* NiAu4Cu3 (space group No. 47): DFT (PBEsol) minimum optical phonon frequency ω_min at the Γ point (imaginary modes negative) 63.82 cm⁻¹
* Ba2CoZnN (space group No. 123): DFT (PBEsol) minimum optical phonon frequency ω_min at the Γ point (imaginary modes negative) 31.50 cm⁻¹
* Ca2BiI (space group No. 156): PET-OMat-S+D3(BJ) (machine-learned potential) minimum optical phonon frequency ω_min at the Γ point (imaginary modes negative) 45.21 cm⁻¹
* ScOs2Ge2 (space group No. 139): DFT (r2SCAN) minimum optical phonon frequency ω_min at the Γ point (imaginary modes negative) 82.53 cm⁻¹